Cd substituting for Ni (4-fold site) in CuCo3Ni2S8 (R3m) (1 in 4) was studied in PBEsol+DMFT, where its largest screened d-shell local moment in the paramagnetic phase equals 0.160 Bohr magnetons and its largest unscreened (instantaneous) d-shell local moment equals 1.303 Bohr magnetons.

The (100) surface of Ir3RhAl4 (I4/mmm) (4.2 Å film) was studied in PBEsol+DMFT, where its largest screened d-shell local moment in the paramagnetic phase equals 0.080 Bohr magnetons, its largest unscreened (instantaneous) d-shell local moment equals 1.118 Bohr magnetons and its quasiparticle mass enhancement equals 1.029.

Ca2RhPdN (P4/mmm) was studied in PBEsol+DMFT, where its largest screened d-shell local moment in the paramagnetic phase equals 0.056 Bohr magnetons and its largest unscreened (instantaneous) d-shell local moment equals 1.169 Bohr magnetons.

Neutral V(C) (site 3 of 4) in C3Ta2Ti (P-3m1, trigonal) (48-atom supercell) was studied in PBEsol+DMFT, where its largest screened d-shell local moment in the paramagnetic phase equals 0.037 Bohr magnetons and its largest unscreened (instantaneous) d-shell local moment equals 1.516 Bohr magnetons.